First-principles data

Within DFT-PBEsol, Hf₂PdIr (space group #225) is found to have a Poisson's ratio (Hill average) of 0.425.

Within DFT (r2SCAN), PdSn2 (space group Fm-3m) is found to have a lowest optical phonon at the zone centre (negative if imaginary) of 127.0 cm⁻¹.

Within DFT (r2SCAN), Mg3Zn2SeTe4 (space group R3m) is found to have a lowest optical phonon at the zone centre (negative if imaginary) of 26.46 cm⁻¹.

Within DFT-PBEsol, Rh₂CuAl₅ (space group #6) is found to have a density of states within about 0.2 eV of the Fermi level of 0.272 states/eV per atom, a shear modulus (Hill average) of 74.90 GPa, a Young's modulus (Hill average) of 191.6 GPa, a Poisson's ratio (Hill average) of 0.279, a longitudinal speed of sound in a polycrystal of 6.371 km/s and a transverse speed of sound in a polycrystal of 3.529 km/s.